{"formula": "adsorbate-free Cu(111)", "case": "N atom (in C6H18N3Sn; bonded to 2 C and Sn; one of 2 alike) of reacted Sn(NMe2)4 (split into C6H18N3Sn (on Cu) and C2H6N (on Cu)), adsorbed at an areal density of 0.67/nm²", "xc": "r²SCAN on r²SCAN+rVV10 geometries", "remark": "other products may be lower", "Bader charge of N (ground state) [e]": -1.28, "Bader charge of N (with the core hole, counting its charge) [e]": -1.18, "adsorbate's gain of Bader electrons with the core hole (which overstates the charge transfer)": 0.62, "range of the initial-state N 1s shifts over the like atoms (highest less lowest) [eV]": 0.23}